compound	symmetry	functional	result
ZnPdTeO6	P-31c, #163	r2SCAN	Zn RMS displacement per axis at 298 K 0.085 Å; Pd RMS displacement per axis at 298 K 0.056 Å; Te RMS displacement per axis at 298 K 0.057 Å; O RMS displacement per axis at 298 K 0.075 Å
CuGa5Te8	P-42m, #111	r²SCAN+rVV10	Cu RMS displacement per axis at 298 K 0.134 Å; Ga RMS displacement per axis at 298 K 0.113 Å; Te RMS displacement per axis at 298 K 0.109 Å
Cs3(NH3)4F3	I-43d, #220	r2SCAN	Cs RMS displacement per axis at 298 K 0.160 Å; N RMS displacement per axis at 298 K 0.171 Å; H RMS displacement per axis at 298 K 0.205 Å; F RMS displacement per axis at 298 K 0.171 Å
Ca2MnSbO6	P-1	r²SCAN+U	Ca RMS displacement per axis at 298 K 0.081 Å; Mn RMS displacement per axis at 298 K 0.063 Å; Sb RMS displacement per axis at 298 K 0.053 Å; O RMS displacement per axis at 298 K 0.081 Å
KHg(CN)2I	Cmcm, #63	r²SCAN+rVV10	K RMS displacement per axis at 298 K 0.197 Å; Hg RMS displacement per axis at 298 K 0.184 Å; C RMS displacement per axis at 298 K 0.177 Å; N RMS displacement per axis at 298 K 0.208 Å; I RMS displacement per axis at 298 K 0.166 Å
CsGdMnSe3	Cmcm	r²SCAN+rVV10	Cs RMS displacement per axis at 298 K 0.155 Å; Gd RMS displacement per axis at 298 K 0.104 Å; Mn RMS displacement per axis at 298 K 0.115 Å; Se RMS displacement per axis at 298 K 0.110 Å
polar orthorhombic ZrO2	-	r2SCAN	Zr RMS displacement per axis at 298 K 0.055 Å; O RMS displacement per axis at 298 K 0.071 Å
BaIrF6	R-3, #148	r2SCAN	Ba RMS displacement per axis at 298 K 0.101 Å; Ir RMS displacement per axis at 298 K 0.086 Å; F RMS displacement per axis at 298 K 0.124 Å
AgCuIn2Te4	I-42m, #121	r²SCAN+rVV10	Ag RMS displacement per axis at 298 K 0.169 Å; Cu RMS displacement per axis at 298 K 0.146 Å; In RMS displacement per axis at 298 K 0.126 Å; Te RMS displacement per axis at 298 K 0.122 Å
CrSiSe3	R-3, #148	r²SCAN+rVV10	Cr RMS displacement per axis at 298 K 0.092 Å; Si RMS displacement per axis at 298 K 0.095 Å; Se RMS displacement per axis at 298 K 0.095 Å
Ga2Si2O7	P2_1/c, #14	r2SCAN	Ga RMS displacement per axis at 298 K 0.069 Å; Si RMS displacement per axis at 298 K 0.062 Å; O RMS displacement per axis at 298 K 0.083 Å
Li14P2O3N6	P-3, #147	r2SCAN	Li RMS displacement per axis at 298 K 0.100 Å; P RMS displacement per axis at 298 K 0.058 Å; O RMS displacement per axis at 298 K 0.076 Å; N RMS displacement per axis at 298 K 0.071 Å
Hf2(CN2)N2	P-3m1, #164	r2SCAN	Hf RMS displacement per axis at 298 K 0.066 Å; C RMS displacement per axis at 298 K 0.089 Å; N RMS displacement per axis at 298 K 0.093 Å
Cs2RbIrCl6	Fm-3m, #225	r²SCAN+rVV10	Cs RMS displacement per axis at 298 K 0.195 Å; Rb RMS displacement per axis at 298 K 0.133 Å; Ir RMS displacement per axis at 298 K 0.116 Å; Cl RMS displacement per axis at 298 K 0.250 Å
CsDyCdTe3	Cmcm, #63	r²SCAN+rVV10	Cs RMS displacement per axis at 298 K 0.160 Å; Dy RMS displacement per axis at 298 K 0.115 Å; Cd RMS displacement per axis at 298 K 0.134 Å; Te RMS displacement per axis at 298 K 0.118 Å
Ir5B4	P6_3/mmc, #194	r2SCAN	Ir RMS displacement per axis at 298 K 0.058 Å; B RMS displacement per axis at 298 K 0.093 Å